Simulation summary

TaS2, sheet, on the lattice of HfS2 / PET-OMAD-S (machine-learned potential) / lowest optical phonon frequency at Γ (imaginary shown as negative): 170.8 cm^-1